| Crystal | System | Method | Remark | Electric quadrupole interaction constant C_Q(⁶⁷Zn) [MHz] | Quadrupolar asymmetry |
|---|---|---|---|---|---|
| a-InGaZnO (In:Ga:Zn = 1:1:4) | Zn atom (bonded to 4 O and 1 H; to 5 O without the defect; 1.77 Å from the defect) at an O vacancy holding one H (charge -1; as H on metal; the missing O was bonded to 4 Zn; nearest metals Zn at 1.9 Å, Zn at 2.1 Å, Zn at 2.1 Å, Zn at 2.8 Å and Zn at 3.0 Å) | DFT (r2SCAN) | such values missed their lab check; a learned potential made the glass; it may ionize in a larger cell; metals trap two of the electrons, and in HSE06 such forms are almost never as stable as charge +1 | -13.7 | 0.30 |